Simulation summary

| crystal | symmetry | system | theory | frequency below which phonons contribute 50% of κ_L in 100 nm grains [cm⁻¹] | frequency below which phonons contribute 90% of κ_L in 100 nm grains [cm⁻¹] |
|---|---|---|---|---|---|
| Mg₅Ni₃O₈ | R3̄m, No. 166 | at 300 K | r²SCAN+U | 156 | 388 |
| Ba3ZrF10 | Cmcm | at 300 K | r2SCAN meta-GGA | 60 | 392 |
| Ca3Cr2Ti3O12 | Ia-3d | at 600 K | r²SCAN+U | 69 | 226 |
| TbBi2O4Cl | P4/mmm | at 300 K | r2SCAN meta-GGA | 72 | 326 |